Simulation summary

Calculations on GeBr2F2 in C2/c with AMSET without the carriers' screening of phonons (r²SCAN's bands fitted to HSE06's, with spin-orbit coupling) yield a mobility of holes at 900 K by AMSET of 0.0 cm²/(V s), a peak power factor with holes at 900 K by AMSET of 1.1 μW/(cm K²), a Seebeck coefficient with 10¹⁹ holes per cm³ at 900 K by AMSET of 636 μV/K, a peak figure of merit with holes at 900 K for an assumed lattice of 0.10, a mobility of holes at 900 K by AMSET along the second-best axis of 0.0 cm²/(V s) and a rate at which polar phonons scatter holes in the pure crystal at 900 K of 1117.3 per ps.

With AMSET without the carriers' screening of phonons (r²SCAN's bands fitted to HSE06's, with spin-orbit coupling), we obtain for I₃TeTl in P2₁/c (temperature: 900, bands: hse06, carriers: holes, doping: 19) a mobility of holes at 900 K by AMSET of 1 cm²/(V s), a mobility of holes at 900 K by AMSET along the second-best axis of 0.0 cm²/(V s), a share of polar phonons in the pure crystal's scattering of holes at 900 K of 92 %, a rate at which polar phonons scatter holes in the pure crystal at 900 K of 1037.1 per ps, a mobility with 10¹⁹ holes per cm³ at 900 K by AMSET of 1 cm²/(V s) and a conductivity with 10¹⁹ holes per cm³ at 900 K by AMSET of 1 S/cm.

Calculations on K₂WO₄ (potassium wolframate) in C2/m with AMSET without the carriers' screening of phonons (r²SCAN's bands fitted to HSE06's, with spin-orbit coupling) yield a mobility of holes at 900 K by AMSET of 0.0 cm²/(V s), a peak power factor with holes at 900 K by AMSET of 0.2 μW/(cm K²), a Seebeck coefficient with 10¹⁹ holes per cm³ at 900 K by AMSET of 587 μV/K, a peak figure of merit with holes at 900 K for an assumed lattice of 0.02, a mobility of holes at 900 K by AMSET along the second-best axis of 0.0 cm²/(V s) and a rate at which polar phonons scatter holes in the pure crystal at 900 K of 3644.3 per ps.

With AMSET without the carriers' screening of phonons (r²SCAN's bands fitted to HSE06's, with spin-orbit coupling), we obtain for orthorhombic strontium dihydride a mobility of holes at 900 K by AMSET of 2 cm²/(V s), a peak power factor with holes at 900 K by AMSET of 4.0 μW/(cm K²), a Seebeck coefficient with 10¹⁹ holes per cm³ at 900 K by AMSET of 514 μV/K, a peak figure of merit with holes at 900 K for an assumed lattice of 0.30, a mobility of holes at 900 K by AMSET along the second-best axis of 1 cm²/(V s) and a rate at which polar phonons scatter holes in the pure crystal at 900 K of 404.7 per ps.

Calculations on AsCaRb in P6₃/mmc (temperature: 900, bands: hse06, carriers: holes, doping: 19) with AMSET without the carriers' screening of phonons (r²SCAN's bands fitted to HSE06's, with spin-orbit coupling) yield a mobility of holes at 900 K by AMSET of 18 cm²/(V s), a mobility of holes at 900 K by AMSET along the second-best axis of 10 cm²/(V s), a share of polar phonons in the pure crystal's scattering of holes at 900 K of 99 %, a rate at which polar phonons scatter holes in the pure crystal at 900 K of 336.9 per ps, a mobility with 10¹⁹ holes per cm³ at 900 K by AMSET of 17 cm²/(V s) and a conductivity with 10¹⁹ holes per cm³ at 900 K by AMSET of 27 S/cm.

Calculations on Sb₂S₃ (antimony(III) sulfide) in Pnma with AMSET without the carriers' screening of phonons (r²SCAN's bands fitted to HSE06's, with spin-orbit coupling) yield a mobility of holes at 900 K by AMSET of 4 cm²/(V s), a peak power factor with holes at 900 K by AMSET of 4.5 μW/(cm K²), a Seebeck coefficient with 10¹⁹ holes per cm³ at 900 K by AMSET of 431 μV/K, a peak figure of merit with holes at 900 K for an assumed lattice of 0.29, a mobility of holes at 900 K by AMSET along the second-best axis of 3 cm²/(V s) and a rate at which polar phonons scatter holes in the pure crystal at 900 K of 445.9 per ps.

Calculations on MgSb4Se7 in P-3m1 (temperature: 900, bands: hse06, carriers: holes, doping: 19) with AMSET without the carriers' screening of phonons (r²SCAN's bands fitted to HSE06's, with spin-orbit coupling) yield a mobility of holes at 900 K by AMSET of 13 cm²/(V s), a mobility of holes at 900 K by AMSET along the second-best axis of 13 cm²/(V s), a share of polar phonons in the pure crystal's scattering of holes at 900 K of 94 %, a rate at which polar phonons scatter holes in the pure crystal at 900 K of 196.8 per ps, a mobility with 10¹⁹ holes per cm³ at 900 K by AMSET of 12 cm²/(V s) and a conductivity with 10¹⁹ holes per cm³ at 900 K by AMSET of 21 S/cm.

With AMSET without the carriers' screening of phonons (r²SCAN's bands fitted to HSE06's, with spin-orbit coupling), we obtain for InS₃Sb in Pnma a mobility of holes at 900 K by AMSET of 1 cm²/(V s), a peak power factor with holes at 900 K by AMSET of 7.1 μW/(cm K²), a Seebeck coefficient with 10¹⁹ holes per cm³ at 900 K by AMSET of 586 μV/K, a peak figure of merit with holes at 900 K for an assumed lattice of 0.52, a mobility of holes at 900 K by AMSET along the second-best axis of 2 cm²/(V s) and a rate at which polar phonons scatter holes in the pure crystal at 900 K of 678.6 per ps.

With AMSET without the carriers' screening of phonons (r²SCAN's bands fitted to HSE06's, with spin-orbit coupling), we obtain for BCa₃N₃ in P4/mmm a mobility of holes at 900 K by AMSET of 3 cm²/(V s), a peak power factor with holes at 900 K by AMSET of 5.5 μW/(cm K²), a Seebeck coefficient with 10¹⁹ holes per cm³ at 900 K by AMSET of 482 μV/K, a peak figure of merit with holes at 900 K for an assumed lattice of 0.40, a mobility of holes at 900 K by AMSET along the second-best axis of 5 cm²/(V s) and a rate at which polar phonons scatter holes in the pure crystal at 900 K of 593.7 per ps.

With AMSET without the carriers' screening of phonons (r²SCAN's bands fitted to HSE06's, with spin-orbit coupling), we obtain for Ruddlesden–Popper O₇Sn₂Sr₃ in Cmc2₁ a mobility of holes at 900 K by AMSET of 0.0 cm²/(V s), a peak power factor with holes at 900 K by AMSET of 0.9 μW/(cm K²), a Seebeck coefficient with 10¹⁹ holes per cm³ at 900 K by AMSET of 643 μV/K, a peak figure of merit with holes at 900 K for an assumed lattice of 0.08, a mobility of holes at 900 K by AMSET along the second-best axis of 0.0 cm²/(V s) and a rate at which polar phonons scatter holes in the pure crystal at 900 K of 1438.5 per ps.

Calculations on Ca2AsBr in R-3m with AMSET without the carriers' screening of phonons (r²SCAN's bands fitted to HSE06's, with spin-orbit coupling) yield a mobility of holes at 900 K by AMSET of 1 cm²/(V s), a peak power factor with holes at 900 K by AMSET of 4.9 μW/(cm K²), a Seebeck coefficient with 10¹⁹ holes per cm³ at 900 K by AMSET of 539 μV/K, a peak figure of merit with holes at 900 K for an assumed lattice of 0.35, a mobility of holes at 900 K by AMSET along the second-best axis of 1 cm²/(V s) and a rate at which polar phonons scatter holes in the pure crystal at 900 K of 807.3 per ps.

Calculations on CdMg₂Se₃ in Cc with AMSET without the carriers' screening of phonons (r²SCAN's bands fitted to HSE06's, with spin-orbit coupling) yield a mobility of holes at 900 K by AMSET of 3 cm²/(V s), a peak power factor with holes at 900 K by AMSET of 5.9 μW/(cm K²), a Seebeck coefficient with 10¹⁹ holes per cm³ at 900 K by AMSET of 520 μV/K, a peak figure of merit with holes at 900 K for an assumed lattice of 0.43, a mobility of holes at 900 K by AMSET along the second-best axis of 3 cm²/(V s) and a rate at which polar phonons scatter holes in the pure crystal at 900 K of 425.7 per ps.

Calculations on Al2TeS2 in I41md with AMSET without the carriers' screening of phonons (r²SCAN's bands fitted to HSE06's, with spin-orbit coupling) yield a mobility of holes at 900 K by AMSET of 1 cm²/(V s), a peak power factor with holes at 900 K by AMSET of 2.7 μW/(cm K²), a Seebeck coefficient with 10¹⁹ holes per cm³ at 900 K by AMSET of 602 μV/K, a peak figure of merit with holes at 900 K for an assumed lattice of 0.23, a mobility of holes at 900 K by AMSET along the second-best axis of 1 cm²/(V s) and a rate at which polar phonons scatter holes in the pure crystal at 900 K of 472.7 per ps.

With AMSET without the carriers' screening of phonons (r²SCAN's bands fitted to HSE06's, with spin-orbit coupling), we obtain for GeNa₂P₂ in Ibam a mobility of holes at 900 K by AMSET of 1 cm²/(V s), a peak power factor with holes at 900 K by AMSET of 3.8 μW/(cm K²), a Seebeck coefficient with 10¹⁹ holes per cm³ at 900 K by AMSET of 542 μV/K, a peak figure of merit with holes at 900 K for an assumed lattice of 0.30, a mobility of holes at 900 K by AMSET along the second-best axis of 1 cm²/(V s) and a rate at which polar phonons scatter holes in the pure crystal at 900 K of 768.2 per ps.

With AMSET without the carriers' screening of phonons (r²SCAN's bands fitted to HSE06's, with spin-orbit coupling), we obtain for Al₂SnTe in I4̄2d a mobility of holes at 900 K by AMSET of 38 cm²/(V s), a peak power factor with holes at 900 K by AMSET of 37.8 μW/(cm K²), a Seebeck coefficient with 10¹⁹ holes per cm³ at 900 K by AMSET of 463 μV/K, a peak figure of merit with holes at 900 K for an assumed lattice of 1.63, a mobility of holes at 900 K by AMSET along the second-best axis of 37 cm²/(V s) and a rate at which polar phonons scatter holes in the pure crystal at 900 K of 58.1 per ps.

With AMSET without the carriers' screening of phonons (r²SCAN's bands fitted to HSE06's, with spin-orbit coupling), we obtain for Mg3CdS4 in P-43m a mobility of holes at 900 K by AMSET of 2 cm²/(V s), a peak power factor with holes at 900 K by AMSET of 9.4 μW/(cm K²), a Seebeck coefficient with 10¹⁹ holes per cm³ at 900 K by AMSET of 611 μV/K, a peak figure of merit with holes at 900 K for an assumed lattice of 0.66, a mobility of holes at 900 K by AMSET along the second-best axis of 2 cm²/(V s) and a rate at which polar phonons scatter holes in the pure crystal at 900 K of 596.5 per ps.